pyrochlore scandium pyrogermanate was studied in MACE-MPA-0 (machine-learned potential), where its volume equals 10 Å³/atom.
Within DFT-PBEsol, FeNiB2 [Pmc21] (+1.6% uniaxial strain along [010]) is found to have a volume of 8 Å³/atom.
Li2Ag [P6/mmm] was studied in DFT-PBEsol, where its volume equals 16 Å³/atom.
Within revPBE, GeSiO3 [Pm-3m] is found to have a volume of 10 Å³/atom.